First-principles data

According to optPBE-vdW, CdHfF6(001) [Fm-3m, cubic] (12.6 Å thick) (remark: doubtful: it includes the strain energy of another functional's geometry) has a surface energy γ of 0.4 J/m2.

According to PET-OMat-S (machine-learned potential), the (010) surface of TiCoNi2Al2 [Cmmm] (12.4 Å film) has a surface energy γ of 1.4 J/m2.

At the DFT-PBEsol level, the (10-11) surface of Cu6Zn [R-3] (12.7 Å film) shows a surface energy γ of 2.0 J/m2.

According to DFT-PBEsol, Ta2WB2(100) [P4/mbm, tetragonal] (12.1 Å thick) has a surface energy γ of 4.1 J/m2.